Calculated properties

N(CH₃)₂/NiAl(100) adlayer system with Al termination, cell cross-section 1.0 nm^2 by r2SCAN+rVV10//rev-vdW-DF2 (remark: not checked against measurements; a forced packing, past saturation) → mean energy of formation per adspecies at a surface density of 7.0 nm⁻², relative to CH₄(g), NH₃(g) and H₂(g) 1.91 eV
an adlayer of atomic C on Al/Cu-terminated θ-CuAl2(101), 1.41 nm² cell by RPBE//rev-vdW-DF2 (remark: not checked against measurements; the surface itself rearranges; lies above a mixture of thinner and denser layers in rev-vdW-DF2) → ΔE_f per adsorbate at 2.1 nm^-2 vs. CH₄(g) and H₂(g), mean 2.47 eV, ΔE_f per adsorbate at 4.3 nm^-2 vs. CH₄(g) and H₂(g), mean 2.44 eV, ΔE_f per adsorbate at 6.4 nm^-2 vs. CH₄(g) and H₂(g), mean 2.45 eV